Computed values

formula & method & remark & result \\
\hline
SiH2 adsorbed on Ru(10-11) & optB88-vdW//rev-vdW-DF2 & the same calculation in rev-vdW-DF2 missed its lab check; some starts fell apart, so it may be short-lived & formation energy (against SiH4(g) and H2(g)) -2.03 eV \\
Al(CH$_3$)$_3$F adsorbed on the Mo (321) facet & rev-vdW-DF2 & this method missed its lab check; a bond is so stretched that an adsorbate may be little more than its pieces & formation energy (against Al(s), CH4(g), HF(g) and H2(g)) -1.58 eV \\